Computed values

1. bare InP(110) surface, surface P atom (bonded to 3 In, and to Si of the adsorbate; 0.4 Å below the adsorbate-free surface's top heavy atom) beside reacted SiH2Cl2 (split into ClH2Si (on P) and Cl (on In)), θ = 0.68 nm⁻²: r2SCAN+rVV10 (remark: other products may be lower) length of the shortest phosphorus–indium bond 2.56 Å, maximum P–In bond length 2.66 Å, surface–adsorbate P–Si bond length 2.22 Å